Simulation summary

Formula  Symmetry  Case  Functional  Remark  Result
β-Si3N4  P63/m  Ag interstitial defect, net spin moment: 1 μB for charge -2, 0 μB for charge -3  DD-r2SCAN  one charge is never the lowest (negative U); such values missed their lab check  lattice relaxation energy in charge state -2, starting from the relaxed structure of charge state -3 0.82 eV; Huang-Rhys parameter for charge state -2, from the relaxed geometry of charge state -3 12; ħΩ (charge -2, -2/-3 configuration coordinate) 59 meV; lattice relaxation energy in charge state -3, starting from the relaxed structure of charge state -2 0.85 eV; Huang-Rhys parameter for charge state -3, from the relaxed geometry of charge state -2 12; ħΩ (charge -3, -2/-3 configuration coordinate) 64 meV
monoclinic HfO2  -  Sr incorporated on the Hf sublattice, overall spin moment 2 μB when the defect charge is +2, 1 μB when it is +1, metastable arrangement when it is +2  r2SCAN  one charge would lose its carrier to a band; depends on the cell's size; such values missed their lab check  lattice relaxation energy in charge state +2, starting from the relaxed structure of charge state +1 0.32 eV; Huang-Rhys parameter for charge state +2, from the relaxed geometry of charge state +1 4.9; ħΩ (charge +2, +2/+1 configuration coordinate) 24 meV; lattice relaxation energy in charge state +1, starting from the relaxed structure of charge state +2 0.34 eV; Huang-Rhys parameter for charge state +1, from the relaxed geometry of charge state +2 5.4; ħΩ (charge +1, +2/+1 configuration coordinate) 29 meV
diamond cubic Si  Fd-3m  substitutional Ag dopant, net spin moment: 1 μB for charge 0, 2 μB for charge -1  HISS  the spin is unsure; such values missed their lab check  lattice relaxation energy in charge state 0, starting from the relaxed structure of charge state -1 0.11 eV; Huang-Rhys parameter for charge state 0, from the relaxed geometry of charge state -1 5.8; ħΩ (charge 0, 0/-1 configuration coordinate) 19 meV; lattice relaxation energy in charge state -1, starting from the relaxed structure of charge state 0 0.13 eV; Huang-Rhys parameter for charge state -1, from the relaxed geometry of charge state 0 6.2; ħΩ (charge -1, 0/-1 configuration coordinate) 22 meV
α-quartz SiO2  P3221  Nb incorporated on the Si sublattice, net spin moment: 2 μB for charge -1, 1 μB for charge -2  r2SCAN  a lower electronic state was found; such values missed their lab check  lattice relaxation energy in charge state -1, starting from the relaxed structure of charge state -2 3.27 eV
4H-SiC  P63mc  Pt incorporated on the Si sublattice, at the h site of Si, total magnetic moment 2 μ_B for q = 0 and 3 μ_B for q = -1  r2SCAN  the spin is unsure; such values missed their lab check  lattice relaxation energy in charge state 0, starting from the relaxed structure of charge state -1 0.26 eV; Huang-Rhys parameter for charge state 0, from the relaxed geometry of charge state -1 3.7; ħΩ (charge 0, 0/-1 configuration coordinate) 58 meV; lattice relaxation energy in charge state -1, starting from the relaxed structure of charge state 0 0.28 eV; Huang-Rhys parameter for charge state -1, from the relaxed geometry of charge state 0 3.9; ħΩ (charge -1, 0/-1 configuration coordinate) 61 meV
wurtzite GaN  P63mc  interstitial O, net spin 1 μB at charge -1 and 0 μB at charge -2, in a metastable form at charge -1  HSE06  one charge is never the lowest (negative U); such values missed their lab check  lattice relaxation energy in charge state -1, starting from the relaxed structure of charge state -2 0.77 eV; Huang-Rhys parameter for charge state -1, from the relaxed geometry of charge state -2 23; ħΩ (charge -1, -1/-2 configuration coordinate) 29 meV; lattice relaxation energy in charge state -2, starting from the relaxed structure of charge state -1 1.06 eV; Huang-Rhys parameter for charge state -2, from the relaxed geometry of charge state -1 29; ħΩ (charge -2, -1/-2 configuration coordinate) 33 meV